r²SCAN+rVV10 gives the reaction NH3(g) → NH2* + H* (dissociative adsorption; NH2 goes to the Ge atom and H to the Sn atom) at the two atoms of one dimer (bare Ge and bare Sn) on otherwise hydrogen-covered germanium (001)-(2×1) surface (surface cell area 2.56 nm²) a N-Ge distance at the transition state (a bond that the reaction forms) of 1.95 Å, a H-Sn distance at the transition state (a bond that the reaction forms) of 1.91 Å, a N-H distance at the transition state (a bond that the reaction breaks) of 1.64 Å and a lower bound on the transition state's imaginary frequency of 1100 cm-1.